{"compound": "non-crystalline InGaZnO₄", "system": "In atom (neighbours O at 2.10, 2.10, 2.16, 2.17, 2.21 and 2.45 Å; nearest metal Ga at 3.06 Å; 5.3 Å from the defect) at an O vacancy holding one H (charge 0; as H on metal; the missing O was bonded to 2 In, 1 Ga and 1 Zn; nearest metals In at 1.9 Å, In at 2.1 Å, Zn at 2.2 Å, Ga at 3.3 Å and Ga at 3.4 Å)", "method": "r2SCAN meta-GGA", "remark": "a learned potential made the glass; it may ionize in a larger cell; this form is never the stable one in HSE06", "s-projected atomic spin population (PAW sphere) [electrons]": 0.004, "p spin population ρp inside the atom's PAW sphere [electrons]": 0.001, "d component of the site-projected spin magnetisation (PAW sphere) [electrons]": 0.001}